Relaxed structures from a DFT study of interstitial O near the interface of amorphous Al2O3 on amorphous InGaZnO4

They can include metastable forms and reference structures, such as a clean host or a free molecule. Learned potentials proposed many of the starting structures, and made any amorphous part.

A periodic cell (Al52Ga20In20O159Zn20, net moment 2 μB), relaxed in r2SCAN:
271
Lattice="11 0 0 0 11 0 0 0 25.6374" pbc="T T T"
O 7.585 9.524 0.239
O 9.868 4.742 0.332
In 2.638 4.048 0.385
Ga 8.189 3.699 0.457
Zn 3.627 0.599 0.63
O 5.787 7.185 0.629
Zn 6.989 0.329 0.754
O 10.95 10.687 0.804
O 1.5 7.837 1.001
O 5.99 3.265 1.136
In 3.706 7.553 1.063
In 9.414 9.248 1.102
Ga 5.847 5.346 1.17
O 3.947 5.401 1.29
In 0.035 6.306 1.348
Zn 10.875 3.22 1.538
O 7.795 5.297 1.522
O 3.34 9.877 1.502
O 3.386 2.284 1.649
Zn 1.443 9.715 1.584
O 9.086 2.606 1.73
O 1.095 4.602 2.149
O 5.727 0.367 2.341
O 0.763 1.606 2.307
Ga 5.422 2.21 2.511
O 9.585 7.574 2.543
O 8.743 10.775 2.497
Ga 10.411 0.508 2.928
O 6.152 5.73 3.113
O 4.241 7.838 3.09
Ga 2.42 1.999 3.231
Zn 8.313 6.02 3.246
O 0.359 9.825 3.408
In 4.222 10.014 3.43
Zn 8.676 2.9 3.585
O 0.942 6.805 3.593
O 6.929 2.205 3.784
O 4.424 2.807 3.963
Ga 1.339 4.968 3.997
Ga 10.682 8.138 3.971
In 7.324 0.041 4.12
O 2.845 0.448 4.125
Zn 4.832 4.73 4.058
Zn 2.76 7.271 4.196
O 9.262 4.581 4.297
In 5.917 7.464 4.416
O 9.982 1.522 4.5
O 1.654 3.142 4.457
O 5.94 9.523 4.495
O 3.119 5.39 4.646
O 7.861 6.945 5.045
Zn 1.529 10.287 4.967
O 2.864 8.909 5.149
Ga 5.635 2.457 5.438
O 8.673 10.076 5.482
Zn 0.02 3.022 5.609
O 6.09 4.289 5.635
O 10.608 8.171 5.774
O 0.764 4.984 5.897
O 6.61 1.001 5.969
In 8.238 5.005 6.037
O 5.025 6.917 6.229
In 9.69 0.598 6.43
In 2.716 4.031 6.352
O 4.094 2.332 6.614
In 8.628 8.295 6.629
O 0.76 10.793 6.703
Zn 0.231 6.584 6.756
O 9.636 2.706 7.018
In 3.749 8.338 6.955
Zn 2.665 0.962 7.082
O 1.401 2.543 7.161
O 4.09 10.436 7.317
Zn 5.577 5.403 7.379
O 9.345 6.341 7.42
O 1.667 7.725 7.631
In 6.294 10.854 7.638
O 6.996 8.859 7.83
O 7.359 4.466 7.855
Ga 0.748 9.347 7.871
O 3.921 4.53 8.022
O 8.398 0.435 8.121
In 8.027 2.555 8.504
Ga 4.362 2.726 8.529
O 10.053 9.062 8.609
O 6.026 1.882 8.658
In 0.189 3.072 8.786
O 3.254 1.202 9.131
Zn 8.496 5.526 9.06
O 4.108 8.369 9.07
O 5.843 6.146 9.249
Ga 3.812 10.273 9.222
O 1.875 9.806 9.342
O 10.871 1.167 9.593
O 9.377 3.816 9.639
Zn 2.198 7.669 9.607
In 6.228 8.182 9.656
O 5.629 10.41 9.826
In 9.307 10.906 9.949
O 1.678 3.891 9.982
Zn 1.569 0.548 10.134
Ga 9.94 7.902 10.118
O 8.268 7.078 10.228
Ga 4.624 5.282 10.308
O 4.516 3.419 10.357
O 0.446 6.932 10.366
Zn 6.062 1.279 10.556
O 8.022 1.477 10.587
O 3.152 6.423 10.76
Ga 2.862 2.98 11.155
O 9.751 9.369 11.287
In 1.227 5.343 11.558
O 2.176 1.386 11.722
In 9.177 2.806 11.688
O 3.373 9.35 11.84
O 5.885 8.466 11.949
O 5.414 5.905 11.98
Zn 7.507 6.248 11.956
Ga 4.209 7.502 11.971
O 10.943 3.693 12.144
O 5.213 1.216 12.257
O 8.132 4.51 12.38
Zn 5.01 10.316 12.372
O 2.862 4.233 12.487
O 10.155 1.112 12.798
Ga 0.978 1.264 13.099
Ga 9.811 8.889 13.072
O 8.307 7.714 13.185
Ga 2.294 9.11 13.34
Zn 4.364 4.875 13.421
O 0.57 8.236 13.4
O 3.275 7.321 13.514
O 0.653 5.558 13.643
Ga 5.947 2.023 13.697
O 7.804 2.174 13.784
Ga 6.707 8.415 13.756
Al 0.026 3.962 13.893
O 5.891 3.832 14.003
Al 7.785 4.043 14.047
O 1.531 10.738 13.954
O 6.278 10.172 14.052
O 1.068 2.612 14.323
Al 0.699 6.939 14.636
O 9.514 9.894 14.554
In 9.319 1.025 14.784
O 9.505 3.845 14.818
O 7.495 5.551 15.022
O 3.121 9.2 15.11
O 5.767 7.58 15.206
O 4.168 5.661 15.343
Al 3.682 7.476 15.326
O 5.357 1.422 15.385
O 10.244 7.193 15.575
O 2.012 6.729 15.75
Al 1.964 10.403 15.696
Al 6.224 10.898 15.666
Al 5.867 5.64 15.829
O 3.104 3.367 15.865
Al 8.689 6.437 16.034
Al 9.858 8.933 16.009
Al 1.416 2.498 16.103
Al 2.515 5.021 16.125
O 7.874 0.239 16.225
O 2.254 0.975 16.328
O 8.231 8.198 16.333
O 10.565 1.852 16.363
Al 4.624 2.712 16.438
O 0.735 4.229 16.384
O 0.467 9.636 16.404
Al 9.883 3.536 16.668
O 5.79 4.048 16.783
O 5.564 9.716 16.781
Al 6.556 8.185 16.912
O 8.128 2.735 17.189
O 8.962 5.091 17.178
O 4.008 7.639 17.276
O 6.696 6.354 17.351
Al 7.345 4.239 17.61
O 2.739 10.117 17.687
Al 7.963 1.093 17.779
Al 4.223 9.287 17.836
O 4.309 1.855 17.933
O 2.642 5.19 17.892
O 1.556 2.506 18.145
Al 0.997 9.54 18.122
Al 2.647 0.998 18.177
Al 2.802 6.86 18.344
Al 1.175 4.291 18.514
O 6.54 0.476 18.64
O 10.306 3.439 18.551
O 1.417 7.897 18.555
O 10.239 9.044 18.632
O 6.843 8.468 18.681
O 9.389 0.783 18.78
Al 10.941 1.777 18.814
O 0.129 5.706 18.829
O 0.902 0.168 18.897
Al 7.265 6.754 19.113
Al 9.505 4.991 19.248
O 7.549 4.629 19.32
Al 10.742 7.38 19.282
O 8.986 6.768 19.374
Al 5.131 1.41 19.459
O 4.633 9.273 19.597
Al 9.556 10.276 19.701
Al 6.461 9.902 19.774
O 3.375 0.768 19.909
O 3.516 6.744 19.958
O 1.851 4.272 20.324
O 5.991 6.304 20.253
O 5.987 2.71 20.403
O 8.057 10.162 20.524
O 0.489 1.876 20.595
Al 6.172 4.541 20.708
Al 4.95 7.698 20.715
Al 1.065 0.143 20.773
O 2.106 9.662 20.817
O 5.598 0.238 20.865
O 9.87 4.672 21.011
Al 3.009 5.435 21.011
O 0.203 7.372 20.999
Al 3.821 10.319 20.992
O 10.523 10.309 21.132
O 6.338 8.676 21.41
Al 1.343 3.06 21.535
O 4.416 4.494 21.547
Al 1.762 8.119 21.747
Al 6.577 1.53 21.761
Al 0.203 5.725 21.882
O 8.258 2.104 22.04
O 3.768 8.349 21.961
Al 8.812 3.837 22.137
Al 7.672 9.565 22.14
O 7.281 4.753 22.154
O 2.01 6.323 22.169
O 2.755 2.384 22.444
O 1.151 0.267 22.588
O 0.709 4.126 22.75
O 3.958 10.893 22.811
Al 4.194 3.319 22.852
Al 10.73 10.117 22.908
O 7.032 0.031 23.006
O 9.146 9.048 23.028
O 5.667 2.355 23.071
Al 2.574 0.83 23.315
O 10.185 6.034 23.338
O 5.256 6.416 23.312
O 0.862 8.634 23.342
Al 4.356 7.84 23.533
Al 6.755 5.672 23.598
Al 8.767 1.708 23.755
O 9.404 3.42 23.776
Al 5.438 10.792 23.79
Al 9.412 7.492 23.881
O 10.105 0.56 24.074
O 7.715 7.087 24.219
O 5.48 9.07 24.235
Al 10.878 4.427 24.352
O 4.106 3.482 24.612
O 3.077 7.735 24.681
Al 1.308 7.522 24.779
Al 5.819 2.725 24.942
O 6.764 4.452 24.881
O 2.142 0.668 24.989
O 1.179 5.642 25.113
O 5.286 0.848 25.216
O 7.637 1.947 25.151
Al 6.685 8.193 25.197
Al 0.435 1.029 25.298
O 0.651 2.866 25.335
O 10.292 7.807 25.392

A periodic cell (Al52Ga20In20O159Zn20, charge -2), relaxed in r2SCAN:
271
Lattice="11 0 0 0 11 0 0 0 25.6374" pbc="T T T"
O 9.938 4.793 0.161
O 7.623 9.463 0.234
O 0.34 10.021 0.25
In 2.737 4.004 0.401
Ga 8.254 4.055 0.444
Zn 7.034 0.292 0.632
Zn 3.615 0.657 0.632
O 5.684 7.285 0.693
O 5.947 3.318 1.149
In 0.166 6.185 1.116
In 3.61 7.542 1.074
In 9.467 9.145 1.072
O 1.474 7.849 1.171
Zn 10.848 3.111 1.411
O 3.938 5.426 1.411
Ga 5.836 5.491 1.418
O 7.709 5.544 1.403
O 3.15 2.29 1.63
O 3.372 9.949 1.553
O 0.395 1.134 1.708
O 8.95 2.799 1.674
Zn 1.508 9.796 1.842
O 0.884 4.533 2.278
O 5.895 0.373 2.369
O 9.661 7.553 2.539
O 8.808 10.67 2.471
Ga 5.821 2.226 2.551
Ga 10.368 0.454 3.031
Zn 8.337 6.023 3.147
O 4.221 7.868 3.116
O 6.121 5.743 3.305
Ga 2.814 2.105 3.401
In 4.29 10.011 3.426
Zn 8.799 3.011 3.538
O 0.375 9.829 3.483
O 1.013 6.792 3.773
O 7.111 2.194 3.908
O 4.578 2.726 3.903
Ga 1.276 4.936 4.029
Ga 10.717 8.077 3.976
In 7.371 0.002 4.116
O 2.874 0.428 4.122
Zn 4.815 4.722 4.173
O 9.265 4.668 4.339
Zn 2.812 7.241 4.255
O 1.681 3.064 4.449
O 10.078 1.542 4.501
In 5.915 7.47 4.459
O 5.966 9.526 4.541
O 3.088 5.318 4.718
Zn 1.579 10.276 5.014
O 7.876 7.004 5.086
O 2.895 8.905 5.214
Ga 5.696 2.431 5.508
O 8.728 10.097 5.483
Zn 0.069 2.974 5.652
O 6.077 4.241 5.705
O 10.634 8.188 5.801
O 0.741 4.899 5.949
O 6.605 0.935 5.992
In 8.167 5.066 6.025
O 5.019 6.889 6.27
In 2.714 4.036 6.418
In 9.723 0.58 6.475
O 4.1 2.323 6.612
In 8.65 8.3 6.641
Zn 0.219 6.553 6.724
O 0.785 10.779 6.737
In 3.763 8.314 7
Zn 2.701 0.928 7.112
O 9.689 2.635 7.066
O 1.442 2.506 7.199
Zn 5.577 5.377 7.427
O 9.359 6.352 7.439
O 4.112 10.415 7.367
O 1.674 7.668 7.651
In 6.3 10.836 7.681
O 7.408 4.454 7.882
O 7.016 8.85 7.856
Ga 0.752 9.293 7.856
O 3.917 4.501 8.091
O 8.397 0.419 8.156
In 8.046 2.557 8.525
Ga 4.361 2.703 8.56
O 10.063 9.054 8.621
O 6.032 1.879 8.668
In 0.204 3.04 8.802
Zn 8.548 5.513 9.068
O 4.127 8.342 9.111
O 3.27 1.175 9.153
O 5.853 6.119 9.293
O 1.883 9.765 9.336
Ga 3.824 10.236 9.269
O 10.879 1.139 9.61
Zn 2.183 7.625 9.62
O 9.424 3.805 9.673
In 6.249 8.144 9.668
O 5.64 10.402 9.874
O 1.669 3.862 10.017
In 9.298 10.914 9.992
Zn 1.577 0.509 10.116
Ga 9.939 7.891 10.121
O 8.27 7.065 10.243
Ga 4.619 5.258 10.324
O 4.515 3.389 10.402
O 0.431 6.905 10.388
Zn 6.064 1.299 10.572
O 8.02 1.504 10.6
O 3.139 6.389 10.772
Ga 2.854 2.96 11.198
O 9.732 9.357 11.293
In 1.186 5.297 11.587
O 2.169 1.347 11.709
In 9.198 2.818 11.715
O 3.368 9.34 11.814
O 5.397 5.897 12.007
Zn 7.487 6.242 11.96
Ga 4.2 7.48 11.962
O 5.879 8.451 11.959
O 5.183 1.205 12.256
O 10.959 3.643 12.257
Zn 5.016 10.301 12.335
O 8.103 4.501 12.371
O 2.824 4.201 12.533
O 10.113 1.036 12.759
Ga 0.933 1.221 13.05
Ga 9.792 8.906 13.084
O 8.297 7.719 13.198
Ga 2.291 9.103 13.323
Zn 4.345 4.854 13.419
O 0.548 8.254 13.394
O 3.252 7.334 13.501
O 0.58 5.59 13.619
Ga 5.923 2.006 13.694
O 7.776 2.148 13.754
Ga 6.691 8.413 13.756
O 1.524 10.716 13.933
O 5.872 3.813 14.014
Al 0.081 3.963 14.047
Al 7.759 4.025 14.034
O 6.264 10.17 14.049
O 1.029 2.492 14.319
Al 0.66 6.958 14.624
O 9.497 9.909 14.57
In 9.313 1.048 14.776
O 9.448 3.766 14.809
O 7.478 5.552 14.997
O 3.126 9.206 15.099
O 5.745 7.573 15.199
O 4.139 5.665 15.327
Al 3.657 7.478 15.315
O 5.333 1.416 15.383
O 10.216 7.211 15.58
O 1.985 6.746 15.719
Al 1.959 10.4 15.678
Al 6.205 10.896 15.663
O 3.089 3.373 15.83
Al 5.845 5.641 15.802
Al 8.652 6.457 16.021
Al 9.839 8.948 16.027
Al 1.416 2.491 16.074
O 0.68 4.242 16.051
Al 2.461 5.022 16.071
O 7.852 0.263 16.21
O 2.253 0.971 16.312
O 8.199 8.218 16.321
O 10.552 1.851 16.426
Al 4.606 2.724 16.419
O 0.46 9.639 16.387
Al 9.842 3.545 16.646
O 5.768 4.061 16.768
O 5.537 9.709 16.767
Al 6.527 8.181 16.905
O 8.949 5.107 17.144
O 8.098 2.757 17.195
O 6.687 6.35 17.328
O 3.977 7.625 17.266
Al 7.322 4.274 17.597
O 2.726 10.116 17.668
Al 7.923 1.11 17.768
O 2.543 5.187 17.837
Al 4.197 9.274 17.828
O 4.289 1.882 17.918
O 1.547 2.566 18.056
Al 0.986 9.554 18.108
Al 2.63 1.015 18.153
Al 2.762 6.846 18.335
O 10.319 3.483 18.491
O 1.394 7.908 18.539
O 6.503 0.48 18.609
O 10.22 9.07 18.611
Al 10.91 1.787 18.694
Al 1.194 4.287 18.657
O 6.797 8.46 18.666
O 0.894 0.203 18.831
O 9.352 0.797 18.753
O 0.137 5.713 18.869
Al 7.241 6.752 19.118
Al 9.495 5.008 19.249
O 7.531 4.667 19.302
O 8.972 6.787 19.33
Al 10.728 7.399 19.296
Al 5.11 1.433 19.448
O 4.581 9.274 19.587
Al 9.51 10.296 19.681
Al 6.414 9.896 19.77
O 3.34 0.8 19.878
O 3.498 6.714 19.93
O 5.956 6.313 20.249
O 1.929 4.244 20.332
O 5.972 2.727 20.385
O 0.495 1.942 20.474
O 8.016 10.148 20.498
Al 1.031 0.209 20.73
Al 6.153 4.551 20.72
Al 4.895 7.705 20.712
O 5.559 0.249 20.823
O 2.065 9.713 20.813
O 9.843 4.664 20.983
O 0.154 7.434 21.006
Al 3.78 10.359 20.975
Al 3.003 5.46 21.065
O 10.48 10.401 21.095
O 6.293 8.67 21.369
Al 1.347 3.036 21.533
O 4.43 4.539 21.601
Al 6.577 1.509 21.767
Al 1.688 8.173 21.779
Al 0.174 5.757 21.905
O 3.718 8.328 21.97
O 8.239 2.112 22.059
O 7.25 4.801 22.143
O 1.964 6.366 22.144
Al 7.623 9.543 22.127
Al 8.797 3.873 22.168
O 2.781 2.42 22.438
O 1.076 0.458 22.52
O 0.712 4.137 22.696
O 3.903 10.902 22.771
Al 4.221 3.322 22.883
Al 10.649 10.256 22.883
O 6.951 10.991 22.945
O 9.104 9.05 22.987
O 5.652 2.309 23.052
Al 2.533 0.869 23.297
O 10.105 6.035 23.258
O 0.816 8.886 23.28
O 5.151 6.446 23.508
Al 6.686 5.675 23.626
Al 4.22 7.893 23.609
O 9.454 3.392 23.737
Al 8.798 1.735 23.803
Al 9.376 7.47 23.831
Al 5.38 10.81 23.776
O 10.062 0.512 24.147
O 7.664 7.096 24.209
O 5.44 9.089 24.229
Al 10.997 4.245 24.375
O 4.195 3.472 24.631
O 2.896 8.087 24.742
O 6.873 4.346 24.765
O 2.189 0.621 24.959
Al 5.91 2.715 24.953
Al 1.121 8.489 25.027
O 7.601 1.824 25.108
O 5.26 0.829 25.228
O 1.359 5.278 25.181
Al 6.629 8.186 25.2
O 0.597 2.695 25.251
O 10.339 7.761 25.305
Al 0.481 0.886 25.463

A periodic cell (Al52Ga20In20O159Zn20, charge -2), relaxed in r2SCAN:
271
Lattice="11 0 0 0 11 0 0 0 25.6374" pbc="T T T"
O 5.295 6.959 0.067
Ga 8.243 3.703 0.22
O 0.216 9.918 0.217
In 2.467 3.867 0.484
Zn 6.925 0.288 0.671
Zn 3.519 0.531 0.668
Ga 5.482 5.221 0.939
O 8.985 5.278 0.87
O 5.762 3.222 1.117
In 3.448 7.452 1.077
O 1.342 7.726 1.137
In 9.163 9.035 1.059
In 10.94 6.126 1.163
O 3.671 5.306 1.397
O 7.284 7.99 1.527
O 8.975 2.682 1.615
O 3.269 9.829 1.595
O 0.33 0.97 1.727
O 3.034 2.175 1.663
Zn 10.883 2.885 1.659
Zn 1.381 9.659 1.803
O 0.843 4.451 2.216
Zn 8.049 6.346 2.153
O 5.781 0.298 2.322
Ga 5.729 2.129 2.533
O 9.768 7.462 2.5
O 8.725 10.598 2.477
O 6.27 5.548 2.687
O 4.314 7.722 3.006
Ga 10.317 0.267 3.076
Ga 2.795 2.039 3.466
Zn 8.793 2.951 3.502
O 0.378 9.716 3.498
In 4.232 9.904 3.457
O 1.143 6.722 3.736
O 7.099 2.125 3.783
O 4.56 2.694 3.877
Zn 4.97 4.722 3.902
Ga 1.336 4.88 3.992
Ga 10.776 7.931 3.956
In 6.111 7.408 4.104
In 7.35 10.945 4.121
O 2.888 0.382 4.207
Zn 2.974 7.094 4.301
O 1.606 3.025 4.411
O 10.058 1.406 4.48
O 5.957 9.451 4.507
O 9.614 4.253 4.58
O 3.222 5.168 4.569
O 7.919 6.941 4.972
Zn 1.576 10.166 5.024
O 2.971 8.84 5.102
Ga 5.747 2.466 5.448
O 6.183 4.282 5.447
O 8.709 10.059 5.493
Zn 10.963 3.106 5.61
O 10.65 8.137 5.752
In 8.258 5.058 5.872
O 6.664 0.974 5.956
O 0.926 4.973 5.973
O 5.095 6.863 6.007
In 9.791 0.525 6.447
In 2.796 4.041 6.394
O 4.2 2.355 6.585
In 8.643 8.239 6.553
O 0.839 10.742 6.735
Zn 0.292 6.578 6.751
In 3.965 8.335 6.877
Zn 2.761 0.96 7.058
O 9.808 2.54 7.127
O 1.536 2.519 7.186
Zn 5.657 5.424 7.28
O 4.176 10.438 7.283
O 9.386 6.345 7.378
O 1.767 7.719 7.607
In 6.389 10.842 7.643
O 7.437 4.422 7.718
O 7.032 8.822 7.793
Ga 0.846 9.317 7.917
O 4.045 4.534 8.03
O 8.458 0.391 8.139
In 8.108 2.553 8.469
Ga 4.446 2.724 8.539
O 6.107 1.879 8.661
O 10.156 9.069 8.664
In 0.272 3.02 8.79
Zn 8.508 5.518 8.977
O 4.217 8.345 9
O 3.355 1.186 9.128
O 5.968 6.127 9.21
Ga 3.898 10.249 9.182
O 1.99 9.794 9.363
Zn 2.302 7.612 9.543
O 9.43 3.815 9.624
O 10.97 1.15 9.689
In 6.318 8.159 9.651
O 5.704 10.393 9.812
O 1.732 3.895 9.989
In 9.389 10.895 9.962
Ga 10.011 7.889 10.144
Zn 1.69 0.53 10.169
O 8.343 7.056 10.226
Ga 4.726 5.292 10.271
O 4.575 3.426 10.369
O 0.531 6.936 10.379
Zn 6.139 1.259 10.558
O 8.092 1.462 10.593
O 3.246 6.423 10.731
Ga 2.919 3.011 11.177
O 9.783 9.355 11.321
In 1.267 5.343 11.571
In 9.227 2.823 11.665
O 2.236 1.414 11.758
O 5.922 8.484 11.949
O 3.404 9.349 11.857
O 5.478 5.92 11.968
Zn 7.556 6.246 11.953
Ga 4.257 7.503 11.969
O 5.26 1.219 12.247
O 10.99 3.686 12.158
O 8.174 4.506 12.397
Zn 5.029 10.324 12.38
O 2.881 4.257 12.508
O 10.178 1.128 12.838
Ga 1.007 1.284 13.119
Ga 9.824 8.904 13.111
O 8.322 7.722 13.208
Zn 4.382 4.923 13.426
O 0.583 8.25 13.432
Ga 2.316 9.108 13.352
O 3.317 7.313 13.512
O 0.617 5.582 13.646
Ga 5.948 2.041 13.706
O 7.801 2.179 13.819
Ga 6.715 8.418 13.766
Al 0.034 3.971 13.906
O 5.897 3.85 13.997
O 1.562 10.748 13.963
Al 7.793 4.046 14.057
O 6.277 10.177 14.056
O 1.063 2.623 14.36
O 9.515 9.902 14.599
Al 0.679 6.948 14.662
In 9.324 1.039 14.812
O 9.511 3.839 14.836
O 7.494 5.56 15.033
O 3.141 9.204 15.109
O 5.766 7.591 15.216
Al 3.688 7.487 15.345
O 5.33 1.436 15.387
O 4.17 5.68 15.378
O 10.228 7.201 15.612
O 2.014 6.749 15.74
Al 1.991 10.41 15.721
Al 6.203 10.91 15.665
Al 5.868 5.651 15.845
O 3.1 3.408 15.903
Al 1.428 2.531 16.134
Al 8.662 6.459 16.067
Al 9.856 8.942 16.069
O 7.845 0.258 16.226
Al 2.519 5.064 16.179
O 2.263 1.001 16.325
O 10.566 1.865 16.429
O 0.732 4.267 16.402
O 8.21 8.217 16.36
O 0.488 9.623 16.401
Al 4.606 2.719 16.463
Al 9.868 3.56 16.682
O 5.777 4.056 16.79
O 5.544 9.732 16.773
Al 6.528 8.206 16.937
O 8.101 2.744 17.197
O 8.928 5.099 17.19
O 4.01 7.657 17.333
O 6.671 6.373 17.366
Al 7.318 4.242 17.636
O 2.731 10.125 17.654
Al 7.903 1.103 17.785
O 2.626 5.247 17.948
Al 4.226 9.32 17.876
O 4.287 1.877 17.964
O 1.545 2.535 18.125
Al 1.008 9.53 18.124
Al 2.623 1.015 18.195
O 10.279 3.455 18.533
Al 1.139 4.316 18.523
Al 2.86 6.894 18.482
O 1.426 7.897 18.604
O 10.214 9.043 18.585
O 6.491 0.511 18.653
O 9.34 0.755 18.744
Al 10.892 1.765 18.706
O 6.781 8.493 18.705
O 0.886 0.177 18.835
O 0.084 5.719 18.843
Al 7.206 6.791 19.143
Al 9.452 5.001 19.248
O 7.504 4.647 19.336
Al 10.711 7.388 19.293
O 8.938 6.795 19.352
Al 5.097 1.43 19.508
O 4.574 9.432 19.599
Al 9.465 10.249 19.667
Al 6.352 9.905 19.831
O 3.314 0.817 19.946
O 3.518 6.752 20.125
O 1.809 4.252 20.327
O 6.004 6.315 20.342
O 5.96 2.769 20.436
O 0.416 1.872 20.488
O 7.982 10.138 20.527
Al 0.988 0.16 20.727
Al 6.176 4.562 20.772
O 2.012 9.681 20.798
O 5.6 0.326 20.914
O 9.774 4.683 20.977
O 0.125 7.414 21.015
Al 3.734 10.305 21
Al 2.908 5.42 21.083
O 10.434 10.358 21.083
Al 4.965 7.478 21.243
Al 1.264 3.001 21.463
O 6.228 8.754 21.508
O 4.345 4.507 21.61
Al 6.567 1.641 21.798
Al 1.674 8.149 21.807
Al 0.057 5.76 21.866
O 3.61 8.442 22.099
O 8.222 2.336 22.199
O 1.849 6.272 22.213
Al 7.605 9.618 22.18
O 7.163 4.859 22.307
Al 8.826 4.178 22.4
O 1.027 0.388 22.533
O 2.647 2.426 22.481
O 0.468 3.99 22.66
O 3.898 10.95 22.794
Al 4.097 3.322 22.884
Al 10.599 10.207 22.867
O 7.027 0.146 23.029
O 5.104 6.665 22.972
O 9.076 9.036 22.967
O 5.575 2.389 23.105
O 9.759 5.928 23.119
Al 2.472 0.83 23.308
O 0.741 8.829 23.273
Al 6.514 5.855 23.666
Al 8.608 1.623 23.799
Al 9.224 7.445 23.804
Al 4.173 7.984 23.752
Al 5.376 10.827 23.795
O 9.986 0.541 24.125
O 9.28 3.503 24.147
Al 0.038 3.941 24.333
O 7.526 7.194 24.263
O 5.358 9.161 24.399
O 4 3.527 24.646
O 2.756 8.005 24.756
O 2.107 0.578 24.973
Al 5.668 2.675 24.968
O 6.557 4.597 24.986
Al 0.967 8.398 25.018
O 7.461 2.002 25.136
O 5.152 0.868 25.23
O 0.962 5.14 25.214
O 10.226 7.658 25.247
O 0.524 2.588 25.367
O 7.657 9.784 25.441
Al 0.383 0.734 25.488
Al 6.607 8.254 25.487
